DFT results

Within MACE-MPA-0 (machine-learned potential), TiMo2 in Fd-3m, cubic is found to have a Voigt–Reuss–Hill shear modulus of 72.15 GPa, a VRH Young's modulus of 193.9 GPa, a single-crystal elastic constant C11 of 278.4 GPa, a single-crystal elastic constant C12 of 171.6 GPa, a single-crystal elastic constant C44 of 88.27 GPa and a highest Gamma-point phonon wavenumber of the calculated cell of 246.2 cm^-1.
Within DFT-PBEsol, HfRh2Zn in P4/mmm, tetragonal is found to have a wavenumber of the lowest-lying optical phonon at the Brillouin zone centre (negative if imaginary) of 133.0 cm^-1, an ab-plane electron-phonon resistivity at 300 K of 13.20 μΩ cm, a ρ_c (phonon-limited, 300 K) of 9.803 μΩ cm, an electron-phonon coupling constant λ of 0.089 and an electron mean free path (EMFP) at 300 K of 33.79 nm.
Ca2Si3O8 in C2/m, monoclinic was studied in rigid-ion Morse (force field) (remark: doubtful: it relaxed to a cell whose proportions differ from the given one's by over 8%), where its wavenumber of the lowest-lying optical phonon at the Brillouin zone centre (negative if imaginary) equals -37.28 cm^-1.
SrHN in I4mm was studied in DFT-HSE06, where its cell volume per atom equals 14.3 Å^3/atom.